formula & case & method & remark & result \\
\hline
m-ZrO2 (001) slab in vacuum (P21/c, 6 cation layers) & unpassivated slab, 2×1 in-plane supercell, 2 Ga in place of Zr and 1 missing O per 54 Å², dopants in the second cation plane & r2SCAN+rVV10 & not checked against measurements; the doped film is only metastable & dopant-induced mean bond-vector change of cation layer 1 (layers counted from the face near the dopants) 0.31 Å; dopant-induced mean bond-vector change of cation layer 2 (layers counted from the face near the dopants) 0.65 Å; dopant-induced mean bond-vector change of cation layer 3 (layers counted from the face near the dopants) 0.33 Å; dopant-induced mean bond-vector change of cation layer 4 (layers counted from the face near the dopants) 0.08 Å; dopant-induced mean bond-vector change of cation layer 5 (layers counted from the face near the dopants) 0.04 Å; dopant-induced mean bond-vector change of cation layer 6 (layers counted from the face near the dopants) 0.03 Å \\
amorphous HfO2 with 6.7 F per nm² & surface Hf atom (bonded to 5 O and F, and to N of the adsorbate; 3.4 Å below the adsorbate-free surface's top heavy atom) beside intact adsorbed NF3, coverage 0.84 per nm² & PBEsol ΔSCF on r2SCAN+rVV10 geometries & its lab check passed, but had no case like this; one small patch, and a learned potential made the glass; the surface is metastable, as it has a lower form; at best metastable, as a reacted form is lower; less sure for a transition metal in a compound & Hf 4f7/2 BE shift from the substrate signal 0.64 eV \\
rutile SnO2 & Ga(Sn)–Nb(Sn) pair, charge +1, spin 1/2, about Cs symmetry, nucleus: O with 1 Ga at 2.17 Å and 2 Sn at 2.19 to 2.21 Å, with the most spin & DFT-HSE06 & - & isotropic hyperfine interaction with the oxygen-17 nucleus -52.9 MHz; anisotropic ¹⁷O hyperfine coupling constant b (A∥ = a + 2b) -132 MHz; nuclear quadrupole coupling constant of ¹⁷O -13.3 MHz; η 0.17; site spin magnetisation (Voronoi-cell integration) 0.904 electrons; s-orbital spin population in the atom's PAW sphere 0.013 electrons \\
the reaction PF2* → PF* + F* on Al-terminated NiAl(100) & - & harmonic transition-state theory on r2SCAN+rVV10//rev-vdW-DF2 & the same calculation in rev-vdW-DF2 missed its lab check on barriers; further bonds break past the saddle & log10 of the reverse reaction rate per site in s⁻¹ at unit coverages and 300 °C 1.0 \\
transition state in the aqueous cleavage of the Si-H bond of Si(GeH3)3-H (a cluster model of SiGe) by water (helped by H3PO4) & 3 further explicit waters, etchant at 1 mol/L, direct path with no adduct; at this point: Si-O forms, Si-H breaks and 4 H transfers & ωB97M-V/SMD//B3LYP-D4 & - & Wiberg bond index (WBI) for the Si-H bond to the departing group 0.40; partial charge on the central Si from IAO population analysis 0.35 e; IAO charge q(H) of the leaving atom -0.22 e; Si-O WBO (bond being formed) 0.33 \\
cleavage of CH3CH(CH2)CH3* into CH3C(CH2)CH3* and H* on Al/Cu-terminated η2-CuAl(001) (setting with b shortest and a longest) & - & r2SCAN+rVV10//rev-vdW-DF2 & the same calculation in rev-vdW-DF2 missed its lab check; the barrier may be too low, as DFT didn't follow the whole path & activation barrier relative to the adsorbed reactant 1.03 eV \\
amorphous ternary oxide containing indium and gallium in a mole ratio of 1 to 5 & hydroxyl's O at interstitial H (charge +1) & r2SCAN ΔSCF & a learned potential made the glass; some sites include a lasting rearrangement of the glass & O 1s binding energy shift scatter (1σ, 32 sites) 0.40 eV \\
amorphous In-Zn oxide (In:Zn = 1:5) & O atom (neighbours Zn at 1.90 Å (which has 3 O), Zn at 1.98 Å (4 O), Zn at 2.02 Å (4 O), In at 2.44 Å (6 O); 2.45 Å from the defect) at an O vacancy (charge +2; the missing O was bonded to 4 Zn; nearest metals Zn at 2.0 Å, Zn at 2.1 Å, Zn at 2.3 Å, Zn at 2.5 Å and Zn at 3.3 Å) & LAK with a full core hole on r2SCAN geometries & such values missed their lab check; a learned potential made the glass; includes a lasting rearrangement of the glass & O K-edge absorption onset shift relative to the same atom without the defect -0.45 eV; centre-of-gravity shift of the O K-edge absorption spectrum with respect to the same atom in the defect-free cell 0.21 eV \\